First-principles data

Within PBEsol ΔSCF on r2SCAN+rVV10 geometries, a surface O atom (bonded to 3 Hf; 3.9 Å below the adsorbate-free surface's top heavy atom) beside reacted GeCl4 (split into Cl3Ge (on O) and Cl (on Hf)) on amorphous HfO2 with 6.7 OH per nm² (coverage 0.84 per nm²) (remark: its lab check passed, but had no case like this; one small patch, and a learned potential made the glass; other products may be lower) is found to have an O 1s core-level binding energy (CLBE, from the surface's pre-adsorption vacuum level, aligned to one measured peak) of 534.33 eV and an O 1s BE shift from the substrate signal of -0.18 eV.

Within r2SCAN ΔSCF on r2SCAN+rVV10 geometries, a surface O atom (bonded to Si, and to Al of the adsorbate; accepting an H bond from O; 0.3 Å below the adsorbate-free surface's top heavy atom) beside the adsorbed product of the step O-H* + AlMe3 → O-AlMe2* + CH4 on α-quartz SiO2(10-10) surface with vicinal silanols at 7.6 per square nanometre (coverage 0.76 per nm²) (remark: its lab check passed, but had no case like this; the product may have lower forms) is found to have an O 1s core-level binding energy (CLBE, from the surface's pre-adsorption vacuum level, aligned to one measured peak) of 537.00 eV, an O 1s BE shift from the substrate signal of -1.11 eV, an initial-state contribution to the O 1s core-level shift relative to the substrate peak of -0.90 eV and a final-state contribution to the O 1s core-level shift relative to the substrate peak of -0.21 eV.